Simulation summary

Cu$_{3}$VTeS$_{3}$ (space group R3m, No. 160), free holes
functional: HSE06 with spin–orbit coupling
absolute Seebeck coefficient S(T = 600 K) at doping level N = 1e+18 cm⁻³: 532 μV K⁻¹
absolute Seebeck coefficient S(T = 600 K) at doping level N = 1e+19 cm⁻³: 337 μV K⁻¹
absolute Seebeck coefficient S(T = 600 K) at doping level N = 1e+20 cm⁻³: 171 μV K⁻¹
absolute Seebeck coefficient S(T = 600 K) at doping level N = 1e+21 cm⁻³: 87 μV K⁻¹

LuAgSn (space group P-62m)
functional: PBEsol with spin–orbit coupling
a-axis resistivity at 300 K: 58 μΩ-cm
resistivity ρ$_{c}$ at T = 300 K: 22 μΩ-cm

Bi$_{3}$O$_{3}$(AsO$_{4}$) (space group R3m, No. 160)
functional: r²SCAN
refractive index for light polarized perpendicular to the c axis: 2.190
refractive index for light polarized along the c axis: 2.302

Ag2CuAsSe4 (space group I-4)
functional: r²SCAN+rVV10
remark: has imaginary modes; may be too low, without LO-TO splitting
maximum phonon wavenumber: 256 cm-1

CdSnAsP (space group Cc)
functional: r²SCAN+rVV10
vibrational Helmholtz energy A$_{vib}$ at 50 K: 31 meV per atom
vibrational Helmholtz energy A$_{vib}$ at 100 K: 26 meV per atom
vibrational Helmholtz energy A$_{vib}$ at 200 K: 4 meV per atom
vibrational Helmholtz energy A$_{vib}$ at 298 K: -29 meV per atom
vibrational Helmholtz energy A$_{vib}$ at 600 K: -171 meV per atom
vibrational Helmholtz energy A$_{vib}$ at 1000 K: -418 meV per atom

HfW2O8 (space group P-3m1), holes
functional: HSE06 with spin–orbit coupling
absolute Seebeck coefficient S(T = 900 K) at doping level N = 1e+18 cm⁻³: 881 μV K⁻¹
absolute Seebeck coefficient S(T = 900 K) at doping level N = 1e+19 cm⁻³: 683 μV K⁻¹
absolute Seebeck coefficient S(T = 900 K) at doping level N = 1e+20 cm⁻³: 484 μV K⁻¹
absolute Seebeck coefficient S(T = 900 K) at doping level N = 1e+21 cm⁻³: 286 μV K⁻¹

FeNbTe$_{3}$ (space group P2$_{1}$/m, No. 11), 600 K
functional: r²SCAN+rVV10
phonon frequency at which cumulative κ$_{lat}$ reaches 50% of the total: 38 cm-1
phonon frequency at which cumulative κ$_{lat}$ reaches 90% of the total: 78 cm-1

Ag2Sc2HfS6 (space group P-31m), electrons
functional: HSE06 with spin–orbit coupling
absolute Seebeck coefficient S(T = 600 K) at doping level N = 1e+18 cm⁻³: -656 μV K⁻¹
absolute Seebeck coefficient S(T = 600 K) at doping level N = 1e+19 cm⁻³: -458 μV K⁻¹
absolute Seebeck coefficient S(T = 600 K) at doping level N = 1e+20 cm⁻³: -264 μV K⁻¹
absolute Seebeck coefficient S(T = 600 K) at doping level N = 1e+21 cm⁻³: -97 μV K⁻¹

Zn$_{3}$TeO$_{6}$ (zinc orthotellurate) (space group R3, No. 146)
functional: r²SCAN
vibrational frequency with the highest IR intensity: 419 cm-1
absolute infrared intensity of the most intense band: 1743 km/mol
summed IR intensity ΣI_IR: 6193 km/mol
highest polar LO phonon frequency: 714 cm-1

CrGa4 (space group Im-3m)
functional: HSE06 with spin–orbit coupling
intrinsic carrier concentration at 300 K: 1.3e+20 per cm³
intrinsic carrier concentration at 600 K: 1.6e+20 per cm³
intrinsic carrier concentration at 900 K: 2e+20 per cm³

BaGa$_{2}$O$_{4}$ (barium gallate) (space group P6$_{3}$, No. 173)
functional: r²SCAN
rms vibrational amplitude of barium along a single axis at T = 298 K: 0.097 Å
rms vibrational amplitude of gallium along a single axis at T = 298 K: 0.080 Å
rms vibrational amplitude of oxygen along a single axis at T = 298 K: 0.114 Å

Zr2Pt2AlBi (space group I-42d)
functional: r²SCAN
highest polar LO phonon frequency: 293 cm-1

Ba$_{6}$TeSe$_{3}$S$_{2}$ (space group C2/m, No. 12)
functional: r²SCAN with spin–orbit coupling
S (undoped, 900 K): -479 μV K⁻¹

AlSiTe (space group R$\bar{3}$m, No. 166), negative charge carriers (e⁻)
functional: r²SCAN with spin–orbit coupling
remark: The undoped crystal's own electrons and holes change the coefficient by 10 μV/K or more up to 10¹⁸ per cm³ at 900 K, and the second set's often at heavier doping and lower temperature too. Those values hang on the gap, and on giving electrons and holes the same relaxation time. r2SCAN usually makes a gap too narrow. HSE06 gives these bands a gap of 1.44 eV
absolute Seebeck coefficient S(T = 300 K) at doping level N = 1e+18 cm⁻³: -595 μV K⁻¹
absolute Seebeck coefficient S(T = 300 K) at doping level N = 1e+19 cm⁻³: -397 μV K⁻¹
absolute Seebeck coefficient S(T = 300 K) at doping level N = 1e+20 cm⁻³: -206 μV K⁻¹
absolute Seebeck coefficient S(T = 300 K) at doping level N = 1e+21 cm⁻³: -70 μV K⁻¹

Zr$_{9}$VO$_{20}$ (space group P1, No. 1)
functional: r²SCAN+U
E$_{form}$: -3.65 eV/atom

MnCl2·2H2O (space group C2/m)
functional: r²SCAN+U+rVV10
E_above_hull: 0.0 meV per atom
crystal density: 2.36 g/cm³
measured: density 2.272 g/cm³ (pycnometry)

fluorite-type scandium dihydride (space group Fm$\bar{3}$m, No. 225)
functional: r²SCAN
ħω_p: 4.8 eV
Fermi velocity v$_{F}$ (rms): 0.60 ×10⁶ m/s
logarithmic average phonon frequency ω$_{log}$: 40 meV
Allen–Dynes root-mean-square phonon frequency ω$_{2}$: 71 meV
electron-phonon coupling constant λ times mean square phonon energy: 1600 meV²
energy below which phonons contribute 50% of the EPC constant λ: 30 meV

pyrite-type platinum dibismuthide, negative charge carriers (e⁻)
functional: HSE06 with spin–orbit coupling
peak relaxation-time-normalized power factor at 300 K: 2.1 ×10¹⁰ W/(m K² s)
peak relaxation-time-normalized power factor at 600 K: 7.1 ×10¹⁰ W/(m K² s)
peak relaxation-time-normalized power factor at 900 K: 12 ×10¹⁰ W/(m K² s)

WMo$_{3}$Se$_{8}$ (space group P$\bar{6}$m2, No. 187), negative charge carriers (e⁻)
functional: r²SCAN with spin–orbit coupling
remark: The undoped crystal's own electrons and holes change the coefficient by 10 μV/K or more up to 10¹⁸ per cm³ at 900 K, and the second set's often at heavier doping and lower temperature too. Those values hang on the gap, and on giving electrons and holes the same relaxation time. r2SCAN usually makes a gap too narrow
absolute Seebeck coefficient S(T = 300 K) at doping level N = 1e+18 cm⁻³: -574 μV K⁻¹
absolute Seebeck coefficient S(T = 300 K) at doping level N = 1e+19 cm⁻³: -378 μV K⁻¹
absolute Seebeck coefficient S(T = 300 K) at doping level N = 1e+20 cm⁻³: -192 μV K⁻¹
absolute Seebeck coefficient S(T = 300 K) at doping level N = 1e+21 cm⁻³: -80 μV K⁻¹

TiFe4Si3 (space group P4/mmm), at 300 K
functional: r²SCAN
phonon frequency at 50% of cumulative κ$_{lat}$ (grain size 100 nm): 216 cm-1
phonon frequency at 90% of cumulative κ$_{lat}$ (grain size 100 nm): 331 cm-1

Nb$_{2}$BN (space group Cmcm, No. 63)
functional: r²SCAN
V/N: 11.0 Å3/atom

Mo$_{2}$FeB$_{2}$ (molybdenum iron boride) (space group P4/mbm, No. 127)
functional: r²SCAN
averaged Mo self-IFC: 304 N/m
averaged Fe self-IFC: 202 N/m
averaged B self-IFC: 201 N/m

α-PbO2 (space group Pbcn)
functional: r²SCAN
rms vibrational amplitude of lead along a single axis at T = 298 K: 0.071 Å
rms vibrational amplitude of oxygen along a single axis at T = 298 K: 0.095 Å

PbZrO$_{3}$ (lead zirconate) (space group R$\bar{3}$, No. 148), negative charge carriers (e⁻)
functional: HSE06 with spin–orbit coupling
peak relaxation-time-normalized power factor at 300 K: 25 ×10¹⁰ W/(m K² s)
peak relaxation-time-normalized power factor at 600 K: 45 ×10¹⁰ W/(m K² s)
peak relaxation-time-normalized power factor at 900 K: 52 ×10¹⁰ W/(m K² s)